First-principles data

transition-state theory on optB88-vdW//r²SCAN+rVV10 gives ethanol adsorbed on amorphous Si₃N₄ with surface densities of 4.3 NH₂ and 4.3 NH per nm² (A = 1.16 nm² per cell) (remark: not checked against measurements; one patch of a glass that a learned potential made; the slab has a lower form) a Arrhenius activation energy of molecular desorption (250 °C) of 0.80 eV, a log10 of the rate constant of molecular desorption in s⁻¹ (150 °C) of 7.1, a log10 of the rate constant of molecular desorption in s⁻¹ (250 °C) of 8.9, a log10 of the rate constant of molecular desorption in s⁻¹ (350 °C) of 10.1 and a log10 of the rate constant of molecular desorption in s⁻¹ (450 °C) of 11.0.
r²SCAN+rVV10 gives the reaction Hf* + 4 F* + 2 Hhfac(g) → Hf vacancy + HfF2(hfac)2(g) + 2 HF(g) at a top Hf atom (originally bonded to 6 F) on HfF₄ in the amorphous phase (surface area of 1.39 nm² per cell) (remark: this method missed its lab check on which materials etch; one site of one small amorphous model) an overall reaction energy per atom removed of 2.47 eV.
DLPNO-CCSD(T)/CBS//B3LYP-D4 plus ωB97M-V/SMD solvation predicts that In–As bond cleavage in In(OH)₂(H₂O)-AsH₂ (a cluster model of InAs) by HBr in aqueous solution (microsolvated by 3 additional H2O, c(preassociated etchant) = 1 mol/L, entering ligand first adds to the metal center) (remark: this method missed its lab check; the change with temperature is unreliable; the metal has fewer neighbors than in many solids, so may react far more easily than its film; the metal may hold too few waters; ωB97M-V's barriers on metals are below measured ones) has a log10 of the Eyring rate per bond in s⁻¹ (80 °C, 1 mol/L of preassociated etchant) of -3.4.
r2SCAN gives an In atom (bonded to 5 O; 3.91 Å from the defect) at interstitial H (charge +1; as a hydroxyl; nearest metals Zn at 2.5 Å, In at 2.5 Å, Zn at 2.7 Å, In at 2.8 Å and Ga at 3.5 Å) in amorphous oxide with a metal composition of In:Ga:Zn = 3:1:2 (remark: not checked against measurements; a learned potential made the glass; includes a lasting rearrangement of the glass; without the cell's charged background, about 0.2 eV higher per unit of positive charge; with the core hole its sign may differ) an initial-state In 1s binding-energy shift (relative to its element's mean in the defect-free film) of 0.10 eV and an initial-state In 1s binding-energy shift (relative to the same atom without the defect) of -0.25 eV.
CCSD(T)//ωB97X-D3(BJ) gives the gas-phase dissociative ionization e⁻ + SnHF2 → SnHF⁺ + F + 2 e⁻ (remark: not checked against measurements) a thermochemical threshold energy at 0 K of 12.91 eV.
r2SCAN predicts that an O atom (bonded to 4 In; 3.21 Å from the defect) at interstitial H (charge -1; as a hydroxyl; nearest metals In at 2.4 Å, In at 2.5 Å, In at 2.6 Å, In at 2.8 Å and In at 3.1 Å) in non-crystalline In₂O₃ (remark: such values missed their lab check; a learned potential made the glass; the structure isn't a minimum in HSE06; metals trap two of the electrons, and in HSE06 such forms are almost never as stable as charge +1; includes a lasting rearrangement of the glass) has a quadrupole coupling C_Q of ¹⁷O of -1.53 MHz and a field-gradient asymmetry η of 0.55.
ωB97M-V//ωB97X-D3(BJ) gives the gas-phase dissociation 2-C4F8⁺ → CF3CFCF⁺ (rearranged) + CF3 (parent molecule: (E)-octafluoro-2-butene) (remark: not checked against measurements) a dissociation energy at 0 K of 1.11 eV.
scalar-relativistic Hartree-Fock gives a single gas-phase pair of neutral Ba and Re atoms (for the lowest-energy unrestricted determinant found) (remark: unlike r2SCAN's) a net number of unpaired spins (0.4 Å apart) of 3 and a net number of unpaired spins (1.8 Å apart) of 3.